| Compound | Space group | System | Theory | Result |
|---|---|---|---|---|
| Cu2GaBS4 | I-4 | carriers: electrons | HSE06 with spin-orbit coupling where it matters, over all directions | me* 0.48 m0 |
| Be4Te3Se | P-43m | temperature: 300, carriers: electrons, doping: 19 | r2SCAN's bands with HSE06's correction to the gap (with spin-orbit coupling) | calculated band-gap energy (incl. SOC) 2.42 eV |
| magnesium zirconate (MgZrO3) | R-3 | - | DD-r2SCANH with spin-orbit coupling | lowest direct band-to-band transition energy minus band gap in DD-r2SCANH 0.02 eV |
| YMnIr intermetallic | Imma | - | r²SCAN | incompressibility 128 GPa |
| CaPt2Au4 | I4/mmm | - | r²SCAN | mean atomic volume 19 Å³/atom |
| PbGe(BO3)2 | R-3 | temperature: 300, mass of: Pb, mass: 87.6 | Boltzmann equation in the hybrid HSE06, with Pb's mass set to 87.6 | relative coherence contribution to the lattice thermal conductivity at 300 K (BTE, HSE06, mass of one element modified) 5.17 %; HSE06-BTE ratio of four-phonon to total scattering for heat-conducting modes at T = 300 K, with the mass of one atomic species altered 15.1 %; κL-weighted median phonon MFP at 300 K (HSE06 BTE, one element's atomic mass modified) 22.7 nm; a-axis phonon thermal conductivity κph at T = 300 K from HSE06 Boltzmann transport with one element's mass artificially changed 6.78 W/(m·K); BTE-calculated LTC along the b axis at 300 K using the HSE06 hybrid functional with one element assigned a different mass 6.78 W/(m·K); c-axis κL at 300 K (HSE06, phonon BTE, one element's mass modified) 3.36 W/(m·K) |
| silicon pyrophosphate (SiP2O7) | P6_3/m | - | r²SCAN | E_form -2.5 eV per atom |
| lutetium indium oxide Lu4In2O9 | P-3c1 | - | r2SCAN+rVV10 | E_form -3.2 eV per atom |